First-principles data

crystal  symmetry  system  functional  remark  result
NiFe  -  (110) film, about 9 Å thick ({100} on the underlying cubic axes), with Ru for the outermost Fe  DFT (PBE)  doubtful  density of states within about 0.2 eV of the Fermi energy 1.113 states/eV per atom; spin polarisation in the vicinity of the Fermi level -18.35 %
nickel disilicide  Fm-3m  (111) face, 18.7 Å thick  WC  -  density of states within about 0.2 eV of the Fermi energy 0.311 states/eV per atom
PdNi  R-3m  (11-20) face, 6.6 Å thick  DFT (PBE)  -  density of states within about 0.2 eV of the Fermi energy 1.563 states/eV per atom; spin polarisation in the vicinity of the Fermi level -73.94 %; largest local spin magnetic moment μ_spin 0.872 μ_B
HfSeTe  P3m1  isolated sheet, 4-layer slab  r2SCAN meta-GGA  -  density of states within about 0.2 eV of the Fermi energy 0.139 states/eV per atom
Na2LiTe3  Cmcm  (100) surface, 21.1 Å film  DFT (PBE)  -  density of states within about 0.2 eV of the Fermi energy 0.376 states/eV per atom
FeB  Pnma  (001) surface, 4.0 Å film  DFT-LDA  -  density of states within about 0.2 eV of the Fermi energy 0.551 states/eV per atom; spin polarisation in the vicinity of the Fermi level -25.99 %; largest local spin magnetic moment μ_spin 2.173 μ_B
WTiO4  I-4m2  (100) face, 3.9 Å thick  r2SCAN meta-GGA  -  density of states within about 0.2 eV of the Fermi energy 0.441 states/eV per atom
VCoCuAl  P4mm  (110) face, 5.9 Å thick  DFT (PBE)  -  density of states within about 0.2 eV of the Fermi energy 0.915 states/eV per atom; largest local spin magnetic moment μ_spin 0.000 μ_B
alpha-hafnium metal  -  (10-10) face, 10.9 Å thick  revPBE  -  density of states within about 0.2 eV of the Fermi energy 1.262 states/eV per atom
ZrTiSe2Te2  Pm  -  optB88-vdW  -  density of states within about 0.2 eV of the Fermi energy 0.317 states/eV per atom
V3B4  Immm  (100) face, 5.9 Å thick  r2SCAN meta-GGA  -  density of states within about 0.2 eV of the Fermi energy 0.467 states/eV per atom
ThBi2  P4/nmm  (100) face, 11.3 Å thick  r²SCAN+SOC  -  density of states within about 0.2 eV of the Fermi energy 0.540 states/eV per atom
FeCo2Ni  I-4m2  (100) face, 7.0 Å thick  WC  -  density of states within about 0.2 eV of the Fermi energy 1.093 states/eV per atom; spin polarisation in the vicinity of the Fermi level -69.78 %; largest local spin magnetic moment μ_spin 2.981 μ_B
Zr2Ga  I4/mcm  (101) face, 10.5 Å thick  r2SCAN meta-GGA  -  density of states within about 0.2 eV of the Fermi energy 0.936 states/eV per atom
LiLaBi2  P4/nmm  (100) face, 9.1 Å thick  PBEsol+D3(BJ)  -  density of states within about 0.2 eV of the Fermi energy 0.440 states/eV per atom
RuCu2Al6  P-3m1  -  DFT (PBE)  -  density of states within about 0.2 eV of the Fermi energy 0.392 states/eV per atom
CoNiGeSi  Pmn21  (010) surface, 5.3 Å film  DFT (PBEsol)  -  density of states within about 0.2 eV of the Fermi energy 1.060 states/eV per atom
AgCu2  P-3m1  (11-20) face, 6.7 Å thick  DFT (PBEsol)  -  density of states within about 0.2 eV of the Fermi energy 0.303 states/eV per atom
TaNbC  P3m1  -  DFT (PBEsol)  -  density of states within about 0.2 eV of the Fermi energy 0.308 states/eV per atom; mean magnitude of the group velocity on the Fermi surface 3.436 10⁵ m/s; Hill shear modulus 125.3 GPa; modulus of elasticity (Hill average) 322.8 GPa; second-order elastic constant C11 465.2 GPa; second-order elastic constant C12 158.5 GPa
InCu3O2  R-3m  (0001) face, 9.7 Å thick  WC  -  density of states within about 0.2 eV of the Fermi energy 0.046 states/eV per atom
Nb2Cr2CN  P4mm  -  DFT (PBE)  -  density of states within about 0.2 eV of the Fermi energy 0.393 states/eV per atom
BaAgO2  Cmcm  -  DFT (PBE)  -  density of states within about 0.2 eV of the Fermi energy 0.168 states/eV per atom
alpha-Ti  P63/mmc  -  DFT (PBEsol)  -  density of states within about 0.2 eV of the Fermi energy 1.086 states/eV per atom; mean magnitude of the group velocity on the Fermi surface 2.736 10⁵ m/s
monoclinic cobalt monogermanide  C2/m  (100) face, 17.1 Å thick  DFT-LDA  -  density of states within about 0.2 eV of the Fermi energy 0.675 states/eV per atom
WC-type NbN  P-6m2  (11-20) surface, 8.8 Å film  DFT (PBE)  -  density of states within about 0.2 eV of the Fermi energy 0.563 states/eV per atom
TaNb2C3  P-3m1  (10-10) face, 5.5 Å thick  DFT (PBE)  -  density of states within about 0.2 eV of the Fermi energy 0.364 states/eV per atom
3R-niobium(IV) sulfide  -  -  r²SCAN+rVV10  -  density of states within about 0.2 eV of the Fermi energy 0.922 states/eV per atom; mean magnitude of the group velocity on the Fermi surface 2.177 10⁵ m/s
HfZrN2  C2/m  (010) surface, 7.9 Å film  r2SCAN meta-GGA  -  density of states within about 0.2 eV of the Fermi energy 0.529 states/eV per atom
metallic silver  R-3m  (11-20) face, 4.3 Å thick  LDA (VWN)  -  density of states within about 0.2 eV of the Fermi energy 0.256 states/eV per atom
NbWMo  P3m1  (11-20) face, 9.0 Å thick  DFT (PBEsol)  -  density of states within about 0.2 eV of the Fermi energy 0.723 states/eV per atom
LaRhGe3  I4mm  (100) surface, 4.4 Å film  DFT-LDA  -  density of states within about 0.2 eV of the Fermi energy 0.704 states/eV per atom
MnP-type platinum monosilicide  -  (100) face, 8.4 Å thick  DFT (PBEsol)  -  density of states within about 0.2 eV of the Fermi energy 0.354 states/eV per atom